Computed values

Hf1 O4 Zr1 (space group Pc), pair made of a Si dopant on a Hf site and a vacant O site, O position, neighbour shell 2 Hf + 1 Zr averaging 2.11 Å, spin moment 0 μB at q = 0, 1 μB at q = -1, metastable at q = -1
functional: r²SCAN
remark: it has rearranged away from the named sites; such energies were too low in their lab check
vertical optical ionization energy, electron to the conduction band, initial charge state -1: 1.08 eV

hexagonal La2O3 (space group P-3m1), C dopant on a La site, μ_tot(q = +1) = 0 μB, μ_tot(q = 0) = 1 μB
functional: HISS
remark: one charge is never the lowest (negative U); such values missed their lab check
vertical optical ionization energy, electron to the conduction band, initial charge state 0: 1.69 eV